Compound & Symmetry & Case & Method & Remark & Result \\
\hline
one Fe atom on a free-standing 1H-TaS$_{2}$ sheet with an isolated Ta vacancy & - & where the adatom comes to rest & rev-vdW-DF2 & - & net atomic charge of Fe from Bader analysis 0.67 e; Hirshfeld spin population of Fe, N↑ − N↓ 0.00 μ_B; total spin magnetic moment 0 μ_B; closest Fe–S distance 2.34 Å \\
gas-phase dissociation GeH2(tBu)⁻ → GeH2⁻ + tBu & - & - & ωB97M-V//ωB97X-D3(BJ) & not checked against measurements & energy of dissociation at 0 K 2.30 eV \\
thermal ALD of CuAl2 on Al-terminated θ-CuAl2(001) from Cu(hfac)2, then AlH3(N(CH3)3) & - & doses: 10 Pa for 2 s then 100 Pa for 10 s, with 5 s purges, hfac: hexafluoroacetylacetonate & a mean-field microkinetic model on r2SCAN+rVV10//rev-vdW-DF2 (worse than guessing on published processes) & this model missed its lab check; the precursor already loosens a ligand as it lands; the model has no sink for the precursor's carbon, so any that stays limits growth; saturation is unsure, as dense layers rebuild the surface; the cycles deposit an excess of the co-reactant's metal, off the film's composition, with solid Al2O3 favoured; the co-reactant alone keeps depositing its own metal & net per-cycle Al growth at 300 °C 5.5e+06 atoms/nm²; net per-cycle Cu growth at 300 °C 0.98 atoms/nm²; net per-cycle Al growth at 400 °C 1e+07 atoms/nm²; net per-cycle Cu growth at 400 °C 0.37 atoms/nm² \\
two-atom system of uncharged Ar and Tc in free space & - & pair energy minus the sum of the isolated-atom energies, lowest state found & scalar-relativistic MP2 & not checked against measurements & two-body interaction energy at 0.3 Å separation 5499.1 eV; two-body interaction energy at 0.35 Å separation 3830.9 eV; two-body interaction energy at 0.4 Å separation 2662.9 eV; two-body interaction energy at 0.45 Å separation 1903.2 eV; two-body interaction energy at 0.5 Å separation 1402.6 eV; two-body interaction energy at 0.6 Å separation 811.3 eV \\
HfO2/SiO2 on Si(001) (model 2) & - & mean line of the regular O atoms inside the amorphous HfO2 in a stack & HSE06 ΔSCF & one small model of the interface; includes this model's interface dipole & ΔBE(O 1s) vs. the interior mean of the a-SiO$_{2}$ on the channel's top surface -1.71 eV \\
fcc Cu(111)/bcc W(110)/fcc Cu(111) trilayer with a spacer 4 atomic planes thick & - & layers given from bottom to top, coincidence supercell of 9:7:9 surface cells, strain ≤ 1.7%, close-packed directions rotated by 7° then 7° from one crystal to the next, leads in twin orientation & DFT (r2SCAN) & this method missed its lab check; an idealized interface & work of adhesion between the W and the upper Cu 3.83 J m⁻² \\
a shorted capacitor of tetragonal (P4mm) PbTiO3 (001) between Ag(001) electrodes & - & 17 cation planes thick, ending in TiO2, fcc Ag strained to fit the film, abrupt single-domain model & r2SCAN+rVV10 & not checked against measurements; the electrode is strained by up to 5.0% & mid-film ε$_{⊥}$ (vs. bulk clamped to the film's in-plane lattice) -3.2 % \\
bulk MgCl$_{2}$ crystal & R-3m & etch reaction MgCl2(s) + 2 PMe3(g) → MgCl2(PMe3)2(g) & r2SCAN+rVV10 & - & ΔE$_{rxn}$ per atom removed (overall reaction) 0.53 eV \\